First-principles data

r2SCAN+rVV10 gives monoclinic Rb2SrHgCl6 (P21/c, No. 14) a field gradient Vzz (Rb) of -1.58 ×10²¹ V/m², a field gradient's asymmetry (Rb) of 0.36, a quadrupole coupling size (Rb) of 5.11 MHz, a highest NQR line (Rb) of 2.61 MHz, a field gradient Vzz (Sr) of 0.61 ×10²¹ V/m² and a field gradient's asymmetry (Sr) of 0.71.